Calculated properties

CH$_{3}$CHCH$_{2}$ on Ir(111) by rev-vdW-DF2 => change in zero-point energy upon adsorption 0.04 eV, net Bader charge of the adsorbate -0.09 e, ΔΦ upon adsorption (1 adsorbate per 1.03 nm²) -0.54 eV, highest-frequency harmonic mode of the adsorbate 3006 cm-1
V_O defect in amorphous In-Ga oxide, In/Ga = 1/1, sample #2 (180 atoms), Fermi level at the CBM, relative to ½O$_{2}$ by HISS (remark: a learned potential made the glass; not checked against measurements) => site-minimum formation energy, charge 0 3.03 eV
amorphous HfO2 with 6.7 F per nm², top Hf atom (originally bonded to 5 F and 1 O) carrying 2 acac (the surface has 2 F fewer), 1.19 nm² cell by r²SCAN+rVV10 (remark: a state may be metastable; crowded by its periodic images; one patch of a glass that a learned potential made; the surface is metastable, as it has a lower form) => Bader net atomic charge (NAC) of Hf 2.80 e, total net charge on the ligands (Bader) -1.36 e, outward shift of the Hf atom 0.18 Å, minimum Hf-surface bond length 1.95 Å, number of bonds anchoring the hafnium atom to the surface that remain 4
amorphous InGaZnO4, O atom (neighbours Ga at 1.90 Å (which has 4 O), In at 2.13 Å (5 O), In at 2.14 Å (5 O); 2.67 Å from the defect) at an O vacancy (charge 0; the missing O was bonded to 1 In, 1 Ga and 1 Zn; nearest metals In at 1.8 Å, Zn at 1.9 Å, Ga at 2.3 Å, In at 2.9 Å and In at 3.5 Å) by r2SCAN meta-GGA (remark: such values missed their lab check; a learned potential made the glass) => ¹⁷O quadrupolar coupling constant C_Q 3.44 MHz, quadrupolar asymmetry 0.66
polar orthorhombic (Pca21) Hf0.5Zr0.5O2 with Sr on 6.25% of the cation sites and compensating vacancies on 3.12% of the O sites, (001) film at -2% biaxial strain, one quasi-random Hf15Zr15Sr2O62 cell by DFT-LDA (remark: not checked against measurements) => mean static dielectric constant at fixed strain 22.2, film k value (static, out-of-plane, fixed strain) 25.4, direction-averaged optical permittivity 5.22, ε$_{aa}$(0) at fixed strain, a being the long axis 19.3, static dielectric tensor component ε$_{22}$ at constant strain 21.9, ε$_{cc}$(0) at fixed strain, c being the polar axis 25.4
dissociation of adsorbed Al(N(CH$_{3}$)$_{2}$)2(Cp) into adsorbed Al(N(CH$_{3}$)$_{2}$)2 and adsorbed Cp on Al/Co-terminated CoAl(110) by r²SCAN+rVV10//rev-vdW-DF2 (remark: this method puts whole depositions too far uphill; the program warned about an electronic state; the slab's lower magnetic state isn't used) => reaction energy with each species adsorbed separately 0.24 eV
pair of neutral Na and I atoms in vacuum, lowest-energy spin-unrestricted solution found by scalar-relativistic r²SCAN => excess of α over β electrons at an interatomic distance of 0.2 Å 0.00, excess of α over β electrons at an interatomic distance of 0.25 Å 2, excess of α over β electrons at an interatomic distance of 0.3 Å 2, excess of α over β electrons at an interatomic distance of 0.35 Å 2, excess of α over β electrons at an interatomic distance of 0.4 Å 2, excess of α over β electrons at an interatomic distance of 0.45 Å 2
the gas-phase reaction Hf(NEtMe)4 → Hf(NEtMe)3 + NEtMe by a collision-limit estimate on ωB97M-V//PBE0-D3(BJ) (remark: not checked against measurements) => upper limit of log10 k∞ (k∞ in s⁻¹) at 200 °C -23.3, upper limit of log10 k∞ (k∞ in s⁻¹) at 300 °C -15.6, upper limit of log10 k∞ (k∞ in s⁻¹) at 400 °C -10.3
the reaction SiH2Cl* → SiH2* + Cl* on Si-terminated hexagonal MoSi2(10-11) by harmonic transition-state theory on RPBE//rev-vdW-DF2 (remark: a pose with a barely broken bond is lower; the path may rise further; only an estimate, as no saddle converged) => log10 of the rate constant of the forward reaction in s⁻¹ at 200 °C 11.5, log10 of the rate constant of the forward reaction in s⁻¹ at 300 °C 11.6, log10 of the rate constant of the forward reaction in s⁻¹ at 400 °C 11.6
In-Ga-Zn oxide (amorphous, 10:1:1 metal atomic ratio), O atom (bonded to 2 In and 1 Zn; 3.66 Å from the defect) at an O vacancy (charge +2; the missing O was bonded to 3 In and 1 Zn; nearest metals Zn at 2.1 Å, In at 2.2 Å, In at 2.3 Å, In at 2.3 Å and Ga at 3.4 Å) by HSE06 on r²SCAN geometries (remark: such values missed their lab check; a learned potential made the glass) => ¹⁷O quadrupolar coupling constant C_Q 5.25 MHz
gas-phase reaction [Au(iPr-fmd)]2 → 2 Au(iPr-fmd), iPr-fmd: N,N'-diisopropylformamidinato by PBE0-D3(BJ) (remark: not checked against measurements) => ΔH$_{diss}$(298 K) 520.2 kJ/mol, ΔS(298 K, 1 bar) for the reaction 255 J/(mol K)
wurtzite Al$_{0.67}$Sc$_{0.33}$N with 18.8% Zn on the cation sublattice compensated by V_N on 6.25% of N sites, σ = 0, single SQS configuration, Al$_{23}$Sc$_{16}$Zn$_{9}$N$_{45}$ by HSE06 hybrid DFT => stiffened longitudinal acoustic velocity along c 7.43 km/s
N$_{2}$ on clean monoclinic ZrO$_{2}$(-111), associative (non-dissociative) adsorption at 0.75 nm⁻² by rev-vdW-DF2//r²SCAN+rVV10 => E$_{slab}$+ads − E$_{slab}$ − E$_{ads}$,free -0.30 eV
Al (space group Fm-3m), interstitial B, in the lowest form on its migration path by RPBE (remark: the same calculation in PBEsol missed its lab check) => isotropic elastic dipole (positive for lattice expansion) 5.0 eV
Mo (space group Im-3m, no. 229), step along the [01-1] direction, of the type produced by an offcut toward (111), on the (211)-oriented surface, single-layer height, without reconstruction by r²SCAN+rVV10 on rescaled PBEsol geometries (remark: this method missed its lab check; not converged with the slab's thickness or the k-mesh; depends on the convention for the terraces' area, here their perpendicular projection) => step formation energy β per unit length extrapolated to infinite terrace width from 6.3–14.4 Å wide terraces 84.7 meV/Å
gas-phase reaction Mo(CH2CHCH2)4 → Mo(CH2CHCH2)2 + CH2CHCH2CH2CHCH2 by transition-state theory on ωB97M(2)//PBE0-D3(BJ) with Lindemann falloff (remark: the same calculation in ωB97M-V missed its lab check on main-group rates; the saddle lies below the separated products; far from the other functionals; a ground state's spin is unsure; the products need a change of spin) => log10 of the rate coefficient in s⁻¹ at 300 °C with N$_{2}$ as bath gas at 100 Pa -1.6